BaCaMgP2 in Cmc21 (start: r²SCAN, carriers: electrons) was studied in G₀W₀@r2SCAN, with spin-orbit coupling where it matters, at 300 K, where its DOS mass of electrons mde from G0W0 quasiparticle bands equals 0.55 mₑ.
Within G₀W₀@r2SCAN, with spin-orbit coupling where it matters, at 300 K, tetragonal BeSiN₂ (beryllium silicon nitride) in P4̄m2 (start: r²SCAN, carriers: electrons) is found to have a DOS mass of electrons mde from G0W0 quasiparticle bands of 0.56 mₑ.
Zr2O(AsO4)2 in Cmce (start: r²SCAN, carriers: electrons) was studied in G₀W₀@r2SCAN, with spin-orbit coupling where it matters, at 300 K, where its DOS mass of electrons mde from G0W0 quasiparticle bands equals 5.16 mₑ.
Ga2Si3O9 in P-1 (start: r²SCAN, carriers: electrons) was studied in G₀W₀@r2SCAN, with spin-orbit coupling where it matters, at 300 K, where its DOS mass of electrons mde from G0W0 quasiparticle bands equals 0.38 mₑ.
monoclinic GaPO₄ (gallium(III) phosphate) in P2₁/c (start: r²SCAN, carriers: electrons) was studied in G₀W₀@r2SCAN, with spin-orbit coupling where it matters, at 300 K, where its DOS mass of electrons mde from G0W0 quasiparticle bands equals 0.53 mₑ.